CuPtF$_{6}$ (P$\bar{1}$)
functional: DFT-PBEsol
energy of formation: -1.40 eV per atom

Pb$_{2}$MgSbBi (Cmc2$_{1}$)
functional: DFT-HSE06
energy of formation: -0.12 eV per atom

BaZn$_{2}$Si (R3m)
functional: DFT-HSE06
energy of formation: -0.18 eV per atom

Cs$_{2}$SnBrCl$_{3}$I$_{2}$ (Amm2)
functional: DFT-r2SCAN
energy of formation: -1.54 eV per atom

carbon diselenide (P$\bar{3}$m1)
functional: MACE-MPA-0 (machine-learned potential)
remark: doubtful: it includes the strain energy of another functional's geometry
energy of formation: 1.36 eV per atom

TiNbNiAl5 (P2)
functional: DFT-PBEsol
energy of formation: -0.34 eV per atom

PdIn$_{2}$ (Fm$\bar{3}$m)
functional: RPA@r2SCAN
energy of formation: -0.45 eV per atom

Zn$_{2}$Cd$_{3}$S$_{3}$Te$_{2}$ (R3m)
functional: revTPSS
remark: doubtful: it includes the strain energy of another functional's geometry
energy of formation: -0.45 eV per atom